Simulation summary

compound, case, method, remark, result
gaseous NiOBr, name: bromooxonickel, binary-encounter-Bethe (BEB) theory on Hartree-Fock orbitals with an ωB97M-V threshold, not checked against measurements; its ionization threshold is unsure; Hartree-Fock's electronic state may differ from DFT's, total electron ionization cross section at 100 eV 7.76 Å²; total electron ionization cross section at 200 eV 6.43 Å²; total electron ionization cross section at 500 eV 4.04 Å²; total electron ionization cross section at 1000 eV 2.55 Å²
isolated neutral Ge–Ag diatomic system, "lowest-energy state found, zero impact parameter, as a function of c.m. collision energy", scalar-relativistic ωB97M-V, not checked against measurements, distance of closest approach at 1 eV 1.892 Å; distance of closest approach at 3 eV 1.783 Å; distance of closest approach at 10 eV 1.589 Å; distance of closest approach at 30 eV 1.366 Å; distance of closest approach at 100 eV 1.111 Å; distance of closest approach at 300 eV 0.878 Å
the reaction Si3H8* + Cl* → SiH3SiH2SiH2* + HCl* on Si-terminated IrSi(011) (axes b < a < c), -, harmonic transition-state theory on rev-vdW-DF2, "this method missed its lab check on barriers; only an estimate, as no saddle converged; further bonds break past the saddle", "log₁₀(k1/s⁻¹), forward step, per site with θ = 1 for each adsorbed reactant, T = 200 °C 9.0; log₁₀(k1/s⁻¹), forward step, per site with θ = 1 for each adsorbed reactant, T = 300 °C 9.5; log₁₀(k1/s⁻¹), forward step, per site with θ = 1 for each adsorbed reactant, T = 400 °C 9.8"
"Si(111), with one H on each top Si atom", "etch step (*Si)GeH2(OH) + H2O(g) → *SiH + GeH2(OH)2(g) (H2O breaking the last Ge-Si back bond), 1.15 nm² cell", HSE06-D3(BJ)//r2SCAN+rVV10 with a ωB97M-V cluster correction, r2SCAN+rVV10 missed its lab check on barriers; the reference surface relaxed to a lower form, intrinsic activation barrier (referenced to the adsorbed reactants) 1.87 eV; transition-state energy relative to the separated reactants 1.53 eV; E(TS) − E(adsorbed products) 1.60 eV